| formula | symmetry | theory | remark | reciprocal of the direction-averaged inverse hole effective mass [m₀] |
|---|---|---|---|---|
| Na2SnTeO6 | R-3 | GGA-PBEsol | doubtful | 3.256 |